Calculated properties

MgSnSe (P3m1) by r²SCAN+rVV10 => total magnetic moment per atom 0.00 μB per atom
CuV (Pbcm, #57) by DFT (r2SCAN) => mean atomic volume 12.6 Å^3/atom